DFT results

HSE06 hybrid DFT gives the carbon-fluorine pair (C_{i}–F_{i}) in Si (charge 0, spin 1/2, about Cs symmetry, nucleus: Si with 4 Si at 2.34 to 2.36 Å, 3.32 Å from the atom with the most spin, mean of 2 alike) (remark: sensitive to the k-mesh; the isotropic part lacks core polarization) an isotropic ²⁹Si hyperfine coupling a of -28.2 MHz and an axial ²⁹Si hyperfine coupling b (A∥ = a + 2b) of -4.21 MHz.

PBEsol on HSE06 geometries gives the nitrogen-copper pair (N_{O}–Cu_{i}) in α-quartz SiO2 (charge -1, spin 1/2, about C1 symmetry, nucleus: Si with 4 O at 1.65 to 1.74 Å and 1 Cu at 2.31 Å, 2.31 Å from the atom with the most spin) (remark: this charge is never the stable one; the isotropic part lacks core polarization) an isotropic ²⁹Si hyperfine coupling a of -314 MHz and an axial ²⁹Si hyperfine coupling b (A∥ = a + 2b) of -19.4 MHz.

r2SCAN on HSE06 geometries predicts that the oxygen-vacancy pair (O_{C}–V_{C}) in 3C-SiC (F-43m, cubic) (3C polytype, charge +1, spin 1/2, about Cs symmetry, nucleus: Si with 2 C at 2.02 Å and 3 Si at 2.35 to 2.63 Å, 2.63 Å from the atom with the most spin) (remark: the isotropic part lacks core polarization) has an isotropic ²⁹Si hyperfine coupling a of 86.7 MHz and an axial ²⁹Si hyperfine coupling b (A∥ = a + 2b) of -9.03 MHz.

DD-PBE0 on HSE06 geometries predicts that the germanium-vacancy pair (Ge_{Si}–V_{N}) in beta-Si3N4 (charge 0, spin 1/2, on the N site with 3 Si at a mean 1.73 Å, about Cs symmetry, nucleus: Si with 3 N at 1.72 to 1.74 Å, with the most spin) (remark: the isotropic part lacks core polarization) has an isotropic ²⁹Si hyperfine coupling a of -545 MHz and an axial ²⁹Si hyperfine coupling b (A∥ = a + 2b) of -36.0 MHz.

HSE06 hybrid DFT predicts that C on N's site next to interstitial H in Si2N2O (Cmc21) (charge -1, spin 1/2, about C1 symmetry, nucleus: Si with 1 O at 1.63 Å, 2 N at 1.73 to 1.75 Å and 1 C at 1.77 Å, 2.65 Å from the atom with the most spin) (remark: this charge is never the stable one; the isotropic part lacks core polarization) has an isotropic ²⁹Si hyperfine coupling a of 9.82 MHz and an axial ²⁹Si hyperfine coupling b (A∥ = a + 2b) of -2.61 MHz.